First-principles data

Crystal & Symmetry & Case & Theory & Remark & Result & expt. \\
\hline
amorphous indium zinc oxide (1:5 In:Zn) with one O replaced by N & - & at an O site originally bonded to Zn at 1.94 Å, In at 2.09 Å, In at 2.25 Å, Fermi level at the conduction band minimum, against ½N2 and ½O2 & DFT (r2SCAN) & a learned potential made the glass; not checked against measurements, and a related check on crystals missed; one site in one model; may include the glass's own relaxation & formation energy in charge state +1 4.39 eV; formation energy in charge state -1 4.11 eV & - \\
gaseous SbCl2(OEt) & - & - & PBE0-D3(BJ) & - & μ 1.68 D; HOMO level -8.42 eV; calculated frontier orbital energy gap 6.84 eV; E_ZPE 190.5 kJ/mol; S⦵(298 K) 403 J/(mol K); harmonic wavenumber of the strongest infrared band 1086 cm-1 & - \\
wurtzite Ga0.75Sc0.25N with In on 8.33% of the cation sites & - & stress-free, one quasi-random Ga32Sc12In4N48 cell & r²SCAN+rVV10 & - & average Born effective charge of Ga perpendicular to the c axis 2.70 e; mean Z*33 of Ga (3 ∥ c) 2.80 e; average Born effective charge of In perpendicular to the c axis 2.75 e; mean Z*33 of In (3 ∥ c) 2.93 e; average Born effective charge of Sc perpendicular to the c axis 3.01 e; mean Z*33 of Sc (3 ∥ c) 3.30 e & - \\
B₂Ta & P6/mmm & - & PBEsol on rescaled r²SCAN geometries & - & heat of formation -0.71 eV/atom & formation enthalpy -50.2 kcal/mol, or -0.726 eV/atom \\
the reaction CH2CHCH* + O* → CHCHCH* + OH* on Mo(110) & - & - & r²SCAN+rVV10//rev-vdW-DF2 & not checked against measurements & reaction energy with each species adsorbed separately 0.66 eV & - \\
Si3Ge (P-4m2) with C on 3.12% of the Ge sites (3.8×10²⁰ cm⁻³) & - & ordered alloy, periodic array of neutral dopants, at the undoped r2SCAN lattice, no spin-orbit coupling & DFT (r2SCAN) & not checked against measurements & folding-corrected conduction band slope dE/dk relative to the undoped band's, at the energy one electron per dopant would fill up to 0.98; spectral weight of the unfolded conduction band at the level corresponding to one electron per dopant 91 %; projection of the conduction band onto C atoms at the Fermi energy for one electron per dopant atom 2.5 %; projected weight of the undoped conduction band on the atom to be replaced, at the level one electron per dopant would reach 1.3 % & - \\
gaseous IrMeCl3 & - & name: trichloro(methyl)iridium & ωB97X-D3(BJ) & - & net Hirshfeld charge on the Ir atom 0.37 e; Hirshfeld charge of the methyl ligand 0.03 e; minimum Hirshfeld atomic charge q(Cl) -0.16 e; maximum Cl partial atomic charge (Hirshfeld) -0.08 e; Hirshfeld spin on Ir 0.65; Hirshfeld spin population on the methyl ligand 0.00 & - \\
wurtzite GaN & P63mc & N on Ga's site, charge +2, atom: N with 3 Ga at 1.86 to 1.88 Å, 2.7 Å from the defect & HSE06 ΔSCF on r²SCAN geometries & such values missed their lab check & N 1s core-level shift relative to the perfect crystal -0.82 eV & - \\
monoclinic O₂Zr & P2₁/c & V_O-N_O associate, charge 0, spin 1/2, on the O site with 4 Zr at a mean 2.21 Å and the O site with 3 Zr at a mean 2.09 Å, about C1 symmetry, nucleus: Zr with 5 O at 2.09 to 2.18 Å and 1 N at 2.12 Å, 4.14 Å from the atom with the most spin & DD-PBE0 on HSE06 geometries & - & Voronoi spin population of the atom 0.172 electrons & - \\
CsCl-type GaIr & Pm3̄m & r2SCAN structure & DFT (r2SCAN) & - & areal ballistic conductance for transport normal to the (001) plane 0.423 ×10¹⁵ S/m²; areal ballistic conductance for transport normal to the (110) plane 0.398 ×10¹⁵ S/m²; areal ballistic conductance for transport normal to the (111) plane 0.399 ×10¹⁵ S/m² & - \\
interstitially incorporated O₂ molecule in underdense amorphous InGaZnO₄ (density 4.75 g cm⁻³) & - & at a site beside a void where it rests at charge 0 as a triplet O2 molecule, with O bonded to no metal, and O bonded to no metal & DFT (r2SCAN) & a learned potential made the glass; not checked against measurements, and a related check on crystals missed; one site in one model; in a larger cell the conduction band may take its electrons; includes a lasting rearrangement of the glass & trap depth Ec − Et (0/2−) 0.01 eV; trap depth Ec − Et (1−/2−) -0.20 eV & - \\
dimerized Ge(100) (2×1) fully covered by OH/H pairs, one per dimer, with the OH groups in line along one side of the row & - & surface O atom (bonded to Ge, and to Si of the adsorbate; level with the adsorbate-free surface's top heavy atom) beside the adsorbed product of the step O-H* + SiH3(NiPr2) → O-SiH3* + HNiPr2, coverage 0.78 per nm² & r²SCAN+rVV10 & the product may have lower forms & r(O-Ge) 1.80 Å; r(O_surf–Si_ads) 1.64 Å & - \\